First-principles data

At the r²SCAN level, Zr₃Cu (space group P4/mmm, no. 123) shows a formation energy of -0.07 eV per atom.
At the r²SCAN level, InGaN₂ (space group I4̄2d, no. 122) shows a specific heat at 300 K of 0.352 J/(g K).
According to r2SCAN and HSE06, GdCuS2 (space group P21/c) has a static dielectric constant of 17.5.
According to r2SCAN + spin-orbit coupling, Ca₂In₂O₅ (space group Ima2, no. 46) has a undoped conductivity over relaxation time (a, 900 K) of 0.00038 ×10¹⁸ per Ω m s, a undoped conductivity over relaxation time (b, 900 K) of 0.00047 ×10¹⁸ per Ω m s and a undoped conductivity over relaxation time (c, 900 K) of 0.00070 ×10¹⁸ per Ω m s.
At the r2SCAN+U level, BaNiAtO6 (space group C2) shows a vibrational free energy (50 K) of 62 meV/atom, a vibrational free energy (100 K) of 60 meV/atom, a vibrational free energy (200 K) of 49 meV/atom, a vibrational free energy (298 K) of 30 meV/atom, a vibrational free energy (600 K) of -65 meV/atom and a vibrational free energy (1000 K) of -247 meV/atom.
According to r²SCAN, Sc₂Se₂S (space group Immm, no. 71) (remark: without LO-TO splitting) has a highest zone-center phonon of 295 cm⁻¹.
According to r2SCAN+U and HSE06, ZnCrP2O7 (space group P-1) has a highest polar longitudinal frequency of 1257 cm-1.
According to r²SCAN, beryllium diphosphide (BeP₂) (space group P2₁/c, no. 14) has a nearest neighbours (Be–P) of 2.13 Å.
According to r2SCAN+U and HSE06, CaMn(SeO₄)₂ (space group I4̄m2, no. 119) (remark: signs depend on the cell's orientation) has a piezoelectric strain coefficient (d15) of 10.4 pC/N and a piezoelectric strain coefficient (d31) of 0.5 pC/N.
According to HSE06 + spin-orbit coupling, GeSb₄S₇ (space group P2₁/m, no. 11) has a undoped carriers of each sign (900 K) of 6.1e+15 per cm³.
At the HSE06 + spin-orbit coupling level, AgVTeO₆ (space group P3̄1c, no. 163) shows a undoped Seebeck coefficient (a, 600 K) of -539 μV/K, a undoped Seebeck coefficient (a, 900 K) of -424 μV/K, a undoped Seebeck coefficient (c, 600 K) of 941 μV/K and a undoped Seebeck coefficient (c, 900 K) of 730 μV/K.
At the r²SCAN level, BaRh3Ga2 (space group P6/mmm) shows a plasma energy of 5.2 eV, a root mean square Fermi speed of 0.70 ×10⁶ m/s, a states of both spins at Fermi level of 0.39 per eV per atom, an electron phonon coupling lambda of 0.36, a transport electron phonon coupling of 0.31 and a phonon energy below which half of the transport coupling lies of 11 meV.
According to HSE06 + spin-orbit coupling, holes in AgReO4 (space group I41/a) has a Seebeck coefficient at 600 K (doping 1e+18 per cm³) of 835 μV/K, a Seebeck coefficient at 600 K (doping 1e+19 per cm³) of 637 μV/K, a Seebeck coefficient at 600 K (doping 1e+20 per cm³) of 438 μV/K and a Seebeck coefficient at 600 K (doping 1e+21 per cm³) of 239 μV/K.
At the r²SCAN level, MgTiNi₂Sb₂ (space group I4̄2d, no. 122) shows a rms displacement at 298 K (Sb, c) of 0.066 Å and a rms displacement at 298 K (Sb, perpendicular to c) of 0.065 Å.
At the r2SCAN + spin-orbit coupling level, calcium monophosphide (CaP) (space group P6̄2m, no. 189) (remark: The undoped crystal's own electrons and holes change the coefficient by 10 μV/K or more up to 10¹⁸ per cm³ at 600 K and up to 10¹⁹ at 900 K, and the second set's often at heavier doping and lower temperature too. Those values, of which some even have their sign reversed, hang on the gap, and on giving electrons and holes the same relaxation time. r2SCAN usually makes a gap too narrow. HSE06 gives these bands a gap of 0.97 eV) shows a undoped Seebeck coefficient with scattering by density of states (300 K) of -64 μV/K, a undoped Seebeck coefficient with scattering by density of states (600 K) of -16 μV/K and a undoped Seebeck coefficient with scattering by density of states (900 K) of 32 μV/K.
At the r²SCAN level, LaMg₂TaN₄ (space group Pmn2₁, no. 31) shows a rms displacement along one axis at 0 K (La) of 0.035 Å, a rms displacement along one axis at 0 K (Mg) of 0.051 Å, a rms displacement along one axis at 0 K (Ta) of 0.028 Å and a rms displacement along one axis at 0 K (N) of 0.056 Å.
At the HSE06 + spin-orbit coupling level, hole transport in WMoS₄ (space group Cmm2, no. 35) shows a Seebeck coefficient at 900 K (doping 1e+18 per cm³) of 596 μV/K, a Seebeck coefficient at 900 K (doping 1e+19 per cm³) of 399 μV/K, a Seebeck coefficient at 900 K (doping 1e+20 per cm³) of 210 μV/K and a Seebeck coefficient at 900 K (doping 1e+21 per cm³) of 89 μV/K.
At the r²SCAN level, rubidium hydroxide (RbOH) (space group Cmc2₁, no. 36) shows a static dielectric constant of 8.6.
According to r²SCAN, the Sc(2p) photoemission peak of scandium chromite (ScCrO₃) (space group Pnma, no. 62) (reference: scandium, in space group 194) has a binding energy from the valence band top of 399.92 eV, a binding energy shift of 1.62 eV, an initial state part of the shift of -0.47 eV and a screening part of the shift of 2.09 eV.
According to r2SCAN and r2SCAN+rVV10, Te2SO7 (space group Pmn21) (remark: signs depend on the cell's orientation) has an ions' part of the Pockels coefficient (r33) of 7.15 pm/V, an ions' part of the Pockels coefficient (r51) of 6.23 pm/V, an ions' part of the Pockels coefficient (r13) of 2.12 pm/V, an ions' part of the Pockels coefficient (r23) of -0.08 pm/V and an ions' part of the Pockels coefficient (r42) of 0.50 pm/V.
According to r2SCAN + spin-orbit coupling, holes in WO2Cl2 (space group Pmc21) has a Seebeck coefficient at 300 K (doping 1e+18 per cm³) of 729 μV/K, a Seebeck coefficient at 300 K (doping 1e+19 per cm³) of 532 μV/K, a Seebeck coefficient at 300 K (doping 1e+20 per cm³) of 338 μV/K and a Seebeck coefficient at 300 K (doping 1e+21 per cm³) of 169 μV/K.
At the r2SCAN + spin-orbit coupling level, holes in BaZn2(BO3)2 (space group P212121) (remark: The holes are so heavy that they may hop rather than move in bands, which the calculation assumes) shows a Seebeck coefficient at 900 K (doping 1e+18 per cm³) of 866 μV/K, a Seebeck coefficient at 900 K (doping 1e+19 per cm³) of 668 μV/K, a Seebeck coefficient at 900 K (doping 1e+20 per cm³) of 469 μV/K and a Seebeck coefficient at 900 K (doping 1e+21 per cm³) of 268 μV/K.
According to r2SCAN + spin-orbit coupling, electrons in BaV2O6 (space group C2/m) (remark: The electrons are so heavy that they may hop rather than move in bands, which the calculation assumes) has a Seebeck coefficient at 900 K (doping 1e+18 per cm³) of -914 μV/K, a Seebeck coefficient at 900 K (doping 1e+19 per cm³) of -716 μV/K, a Seebeck coefficient at 900 K (doping 1e+20 per cm³) of -517 μV/K and a Seebeck coefficient at 900 K (doping 1e+21 per cm³) of -316 μV/K.
At the r²SCAN level, olivine NaYGeO₄ shows a formation energy of -2.69 eV per atom.